TaPtGa [F-43m], (311) facet | GGA-PBEsol (remark: may be polar) | surface energy 2.41 J/m2
LaYS4 [P21] | rev-vdW-DF2 | computed band gap 0.38 eV
ZnZr6N4 [Cmcm] | r²SCAN | energy of formation -1.51 eV/atom
CsBa2LaPt2Zn2C12 [P-3m1] | r2SCAN+rVV10 | volume 16.1 Å³/atom
Co2PtGe4As2 [P21/c], (30-2) facet | r²SCAN | surface energy 1.10 J/m2
RbH6Si12C12O3I [P21/m] | r²SCAN | density 2.84 g/cm³ | cohesive energy 5.59 eV/atom
alpha-CuV2O6 [P-1], (011) facet | r2SCAN+U+rVV10 | surface energy 0.68 J/m2
PtZn15Sn8Si8P32 [P-4] | r²SCAN | energy of formation -0.32 eV/atom
Hf2Ta4C5 [C2] | r²SCAN | bulk modulus 255 GPa
GeO2 [P-3m1] | r2SCAN+rVV10 | shear modulus 50 GPa | Young's modulus 126 GPa; vs lab value: GeO2 (amorphous): Young's modulus = 43 GPa; GeO2 (amorphous, vitreous): shear modulus = 18.9 GPa (77 K)
RbTaO3 [Pm-3m] | r²SCAN | net moment 0.00 μB/atom
LiSrYbAlSbSe2 [P63/mmc] | r²SCAN | bulk modulus 47 GPa
Mg3Si4H4Br6 [P-3m1] | r2SCAN+rVV10 | net moment 0.00 μB/atom
Zr2Zn3 [I4/mmm], (110) facet | r²SCAN | surface energy 1.49 J/m2
Ba2Pd9Hg [P-6m2] | BEEF-vdW | energy of formation -0.40 eV/atom
Nd2SmPa3O12 [Fddd] | r²SCAN | volume 13.5 Å³/atom
NaBaB6Se [C2221] | r²SCAN | net moment 0.00 μB/atom
Sr2La2CuO2N2 [I4/mmm] | r²SCAN | shear modulus 61 GPa | Young's modulus 154 GPa
TaNb2Au2C2 [R-3m] | r²SCAN | energy of formation -0.48 eV/atom
Mg3ZnBeTe5 [P1] | a search for surface states (r2SCAN+rVV10) (remark: may differ on a face or cut of like energy) | computed semilocal surface band gap 2.65 eV
Cs4Li4Cu2Ga2Se5S3 [C2] | r²SCAN | computed least direct gap 1.90 eV
SrAl3 [Cmcm], (110) surface | r²SCAN | work function 3.01 eV
Cs2PdAu2 [Cmce] | r2SCAN+rVV10 | computed band gap 0.00 eV
ScAg3Hg2 [Amm2] | r²SCAN | net moment 0.00 μB/atom
ErPt2Ga [P63/mmc], (10-11) surface | r²SCAN | surface energy 1.53 J/m2
Sc2Zr17Cu6Ga3Si25S4 [Amm2] | r²SCAN | energy of formation -0.82 eV/atom
SrHf12S8 [P2/m] | r²SCAN | bulk modulus 105 GPa
Pd2ZnSi [P21/m] | r²SCAN | density 8.54 g/cm³ | cohesive energy 4.04 eV/atom | states at Fermi level 0.33 per eV per atom
Dy12TiSi11O41 [Cm] | DD-r2SCANH (remark: 4f levels left out) | computed band gap 6.62 eV
ZnNiWO6 [P42nm], (110) facet, on: anion | r2SCAN+U | adsorption energy of H on an anion -2.63 eV
CaHf(BO3)2 [R-3], (10-14) surface | r²SCAN | surface energy 0.98 J/m2
BaLaPd4GeSi3 [P4/nmm] | r²SCAN | density 7.09 g/cm³ | energy above competing phases 33 meV/atom | cohesive energy 4.84 eV/atom | states at Fermi level 0.47 per eV per atom